First-principles data

With PBEsol ΔSCF on r2SCAN+rVV10 geometries, we obtain for a surface N atom (bonded to H and Si, and to W of the adsorbate; level with the adsorbate-free surface's top heavy atom) beside reacted WF6 (split into F5W (on N) and F (on Si)) on amorphous Si3N4 terminated with 4.3 F and 4.3 NH per nm² (surface concentration Γ = 0.86 nm⁻²) (remark: its lab check passed, but had no case like this; one small patch, and a learned potential made the glass; the surface is metastable, as it has a lower form; other products may be lower) an E_B(N 1s) (adsorbate-free surface E_vac = 0, calibrated to one experimental line) of 403.53 eV and a nitrogen 1s core-electron binding energy shift (ΔCEBE) from the same level in the substrate of 0.60 eV.
Calculations on an N atom (in a molecule with no bond to the surface; bonded to 2 H and C; accepting an H bond from O) of intact adsorbed (3-aminopropyl)triethoxysilane on hydroxylated α-Al2O3(0001) surface with 15.3 bridging OH groups per nm² (surface concentration Γ = 0.73 nm⁻²) with PBEsol ΔSCF on r2SCAN+rVV10 geometries (remark: its lab check passed, but had no case like this) yield an E_B(N 1s) (adsorbate-free surface E_vac = 0, calibrated to one experimental line) of 403.86 eV.
Calculations on a surface N atom (bonded to 3 Al, and to Ga of the adsorbate; level with the adsorbate-free surface's top heavy atom) beside intact adsorbed GaEt3 on bare (10-10) face of AlN (surface concentration Γ = 1.08 nm⁻²) with r2SCAN ΔSCF on r2SCAN+rVV10 geometries (remark: its lab check passed, but had no case like this; at best metastable, as a reacted form is lower) yield an E_B(N 1s) (adsorbate-free surface E_vac = 0, calibrated to one experimental line) of 401.04 eV, a nitrogen 1s core-electron binding energy shift (ΔCEBE) from the same level in the substrate of -0.07 eV, an initial-state contribution to the N 1s core-level shift relative to the substrate peak of -0.04 eV and a final-state contribution to the N 1s core-level shift relative to the substrate peak of -0.03 eV.
Calculations on an N atom (in C8H19HfN2O2; bonded to 2 C and Hf; one of 2 alike) of the adsorbed product of the step O-Hf(NEtMe)3* + AcOH → O-Hf(NEtMe)2(OAc)* + HNEtMe (earlier: Hf(NEtMe)4 binds at O-H and loses NEtMe as HNEtMe) on OH-terminated α-cristobalite SiO2(101) bearing 4.9 single Si–OH groups per square nanometer (surface concentration Γ = 0.61 nm⁻²) with HSE06 ΔSCF on r2SCAN+rVV10 geometries (remark: its lab check passed, but had no case like this; the product may have lower forms) yield an E_B(N 1s) (adsorbate-free surface E_vac = 0, calibrated to one experimental line) of 402.74 eV.
Calculations on an N atom (bonded to H, C and Si) of intact adsorbed SiH2(NHtBu)2 on Si(100)-p(2×2) (clean, buckled dimers) (surface concentration Γ = 0.42 nm⁻²) with HSE06 ΔSCF on r2SCAN+rVV10 geometries (remark: its lab check passed, but had no case like this; at best metastable, as a reacted form is lower) yield an E_B(N 1s) (adsorbate-free surface E_vac = 0, calibrated to one experimental line) of 403.41 eV.
With r2SCAN ΔSCF on r2SCAN+rVV10 geometries, we obtain for a surface N atom (bonded to 5 Ti, and to Ga of the adsorbate; 0.1 Å below the adsorbate-free surface's top heavy atom) beside the adsorbed product of the step GaMe3 → GaMe2* + Me* on bare TiN(100) (coverage 0.86 per nm²) (remark: its lab check passed, but had no case like this; the program warned about the relaxation's electronic state; the product may have lower forms) a N 1s core-level binding energy relative to E_F (calibrated against one experimental peak) of 396.97 eV, a nitrogen 1s core-electron binding energy shift (ΔCEBE) from the same level in the substrate of -0.24 eV, an initial-state contribution to the N 1s core-level shift relative to the substrate peak of -0.16 eV and a final-state contribution to the N 1s core-level shift relative to the substrate peak of -0.08 eV.
With r2SCAN ΔSCF on r2SCAN+rVV10 geometries, we obtain for an N atom (bonded to 2 C and Mo; one of 2 alike) of intact adsorbed Mo(NMe2)4 on amorphous HfO2 with 6.7 OH groups/nm² (surface concentration Γ = 0.84 nm⁻²) (remark: its lab check passed, but had no case like this; one small patch, and a learned potential made the glass; a lower magnetic state wasn't used; at best metastable, as a reacted form is lower) an E_B(N 1s) (adsorbate-free surface E_vac = 0, calibrated to one experimental line) of 402.51 eV.
Calculations on an N atom (bonded to H and 2 C, and to W of the surface) of intact adsorbed HNMe2 on bare W(110) (coverage 0.88 per nm²) with RPBE ΔSCF on r2SCAN+rVV10 geometries (remark: its lab check passed, but had no case like this) yield a N 1s core-level binding energy relative to E_F (calibrated against one experimental peak) of 400.13 eV.